Simulation summary

We ran the study of adsorption in BEEF-vdW (on RPBE's structures) on a (100) slab of monoclinic AgMg8Cd7Te16 in Pm, no. 6 and found that its standard deviation of the chlorine adsorption energy over the BEEF-vdW ensemble is 0.22 eV.
When tetragonal Li2SrCu2N2 in P4/mbm, no. 127 is calculated with r2SCAN, the formation energy per atom is -0.42 eV/atom.
When a (041) slab of orthorhombic Pb2InTe2I in Cmcm, no. 63 is calculated with r²SCAN+rVV10, the γ_surf is 0.27 J/m^2.
When the (121) surface of W4CoNiB4 in Pmmm (no spin) is calculated with r2SCAN, the γ_surf is 3.44 J/m^2.